Compound; Symmetry; Method; Average QTAIM charge of V [e]; Average QTAIM charge of W [e]; Average QTAIM charge of Mo [e]
V2W6Mo; P-3m1; r2SCAN; 0.78; -0.28; 0.14